DFT results

compound  space group  system  functional  remark  result  measured
BaSrCuO3  Imm2  -  GGA-PBE  -  ΔH_f -2.1 eV per atom  -
RuNiSi4  P4/mmm  (101) surface, 9.5 Å thick film  GGA-PBEsol  -  D(E) averaged from about 0.2 eV below to about 0.2 eV above E_F 0.522 states/eV per atom  -
Al4B4As5PSb2  P1  -  GGA-PBEsol  -  D(E) averaged from about 0.4 eV below to about 0.4 eV above E_F 0.135 states/eV per atom; energy relative to the composition-weighted average of Al2B2As3Sb and Al2B2P3Sb in their Cm forms 4.138 meV/atom  -
Zr3CN2  P6322  -  DFT-LDA  -  D(E) averaged from about 0.4 eV below to about 0.4 eV above E_F 0.309 states/eV per atom  -
D022 NbAl3  -  (100) surface, 3.8 Å thick film  GGA-PBE  doubtful: it includes the strain energy of another functional's geometry  surface energy per unit area 2.0 J/m²  -
Si3C2Ge  Pmm2  Ga substituting for Si (site 2 of 4), 1 in 12  AM05  -  D(E) averaged from about 0.4 eV below to about 0.4 eV above E_F 0.110 states/eV per atom  -
WMoN2  Pmm2  neutral N vacancy (next to 2 Mo and 4 W), relative to the pure elements, supercell of 32 atoms  GGA-PBE  doubtful: it includes the strain energy of another functional's geometry  formation enthalpy 0.0 eV  -
Zr3Si3N8  Pm  -  r²SCAN  -  ⟨ε_∞⟩ 5.590; long-wavelength index of refraction (isotropic average) 2.364  -
periclase (MgO)  -  (110) surface, 7.5 Å thick film  GGA-PBE  -  conduction band minimum below the vacuum level 2.7 eV  MgO (Fm-3m): electron affinity 1 eV
BaSrTiSnO6  F-43m  -  PBEsol+U  -  electron effective mass 0.48 mₑ  -
Zn7S4Se2Te  R3m  -  rev-vdW-DF2  -  calculated HOMO-LUMO gap 0.155 eV  -
CuSn4  Ccce  (110) surface, 8.3 Å thick film  revPBE  doubtful: it includes the strain energy of another functional's geometry  surface energy per unit area 0.4 J/m²  -
VMnP  P4/nmm  (100) surface, 6.9 Å film  GGA-PBE  doubtful  work function φ 4.3 eV  -
La2ScAlO6  R-3  (11-20) surface, 11.2 Å film  GGA-PBE  -  valence band maximum below the vacuum level 5.9 eV  -
MgZnAl4O8  F-43m  -  HSE06@PBE  -  calculated band gap 6.1 eV  -
Al  Fm-3m  Hg substituting for Al, 1 in 27  GGA-PBEsol  -  D(E) averaged from about 0.4 eV below to about 0.4 eV above E_F 0.381 states/eV per atom  -
KRbPd3Te4  Fdd2  -  rVV10  doubtful: it includes the strain energy of another functional's geometry  ΔH_f -0.5 eV per atom  -
ReTcO6  P4/mmm  neutral O vacancy (next to 2 Re), 32-atom supercell  GGA-PBEsol  -  D(E) averaged from about 0.4 eV below to about 0.4 eV above E_F 0.311 states/eV per atom  -
PbGe5  C2/m  -  GGA-PBE  -  lattice constant a 15.81 Å; unit-cell edge length b 4.133 Å; length of lattice vector c 10.18 Å; ρ 5.916 g cm⁻³; average distance from each atom to its closest neighbor 2.542 Å; β (conventional cell) 105.7 deg  -
CdCl2-type CoCl2  -  isolated sheet, 1L  rev-vdW-DF2  -  cleavage energy 0.2 J/m²  -
MgCdZn2O4  Amm2  (110) surface, 7.7 Å thick film  GGA-PBE  -  conduction band minimum below the vacuum level 4.6 eV  -
KNaGeF6  F-43m  -  r²SCAN  -  calculated width of the largest electronic gap close to E_F 6.548 eV; calculated HOMO-LUMO gap 6.548 eV  -
As2Se3  P21/c  isolated sheet, number of layers: 2  DFT-LDA  -  conduction band minimum below the vacuum level 4.3 eV  -
PtMoSe3Te  P3m1  -  rev-vdW-DF2  -  lattice constant a 3.488 Å; length of lattice vector c 12.63 Å  -